First-principles data

Crystal & Symmetry & System & Functional & Remark & Result \\
\hline
BiOF & R-3m & - & DFT (PBEsol) & - & relative energy E$_{rel}$ (reference: P4/nmm structure) 10.44 meV/atom \\
Co2Cu3Al2 & R3m & - & DFT (PBE) & - & electronic density of states near the Fermi level (within about 0.2 eV) 0.715 states/eV per atom; spin polarization near E$_F$ -48.34 %; largest on-site spin moment 1.653 Bohr magnetons \\
PdCo$_3$Si$_4$ & No. 146 & uniaxial strain ε = +1.5% along [0001] & DFT (PBE) & - & lattice parameter along the a axis 6.360 angstrom; lattice parameter c 8.076 angstrom; ρ 6.966 g/cm^3; mean NN distance 2.348 angstrom; distance from cobalt to the closest atom in its first coordination shell 2.334 angstrom; maximum first-shell Co–neighbour separation r$_{max}$ 2.857 angstrom \\
TaBaPO$_2$ & No. 123 & - & DFT-LDA & - & theoretical electronic band gap 0.00 eV \\
HgInO & No. 67 & - & DFT-LDA & doubtful: it includes the strain energy of another functional's geometry & formation energy from the elements -0.27 eV/atom \\
AlGa$_2$AsSb$_2$ & No. 44 & - & vdW-DF-cx & doubtful: it includes the strain energy of another functional's geometry & formation energy from the elements -0.17 eV/atom \\
AlNbTiC & No. 187 & uniaxial strain ε = +3% along [0001] & DFT (PBEsol) & - & volume 14.2 Å³/atom \\
MoS$_2$ & - & nanosheet, uniaxial strain of -1.6% in the sheet plane, transverse to the shortest primitive vector & DFT (PBEsol) & - & ionization potential 5.91 eV \\